DFT results

Task: estimate the RPBE ΔSCF on r2SCAN+rVV10 geometries result for a Cl atom (bonded to 3 Cu of the surface; one of 3 alike) of reacted SbCl3 (split into Sb (on Cu) and 3 × Cl (on Cu)) on bare (111)-oriented copper surface (coverage = 1.14/nm2) (remark: its lab check passed, but had no case like this; other products may be lower).
Answer: binding energy Eb of the chlorine 2p3/2 level with respect to the Fermi energy after calibration to one experimental line 198.39 eV

Q: What does r2SCAN ΔSCF on r2SCAN+rVV10 geometries give for a Cl atom (in ClZr; bonded to Zr) of the adsorbed product of the step O-H* + (O)2ZrCl2* → (O)3ZrCl* + HCl (earlier: ZrCl4 binds at O-H and loses Cl as HCl, then the grafted group loses Cl as HCl to another O-H) on a-SiO₂ (4.1 OH/nm²) (coverage = 0.69/nm2) (remark: its lab check passed, but had no case like this; one small patch, and a learned potential made the glass; the surface is metastable, as it has a lower form; the product may have lower forms)?
A: The Cl 2p3/2 BE (vs. E_vac of the adsorbate-free surface, one-point calibration to experiment) is 205.04 eV.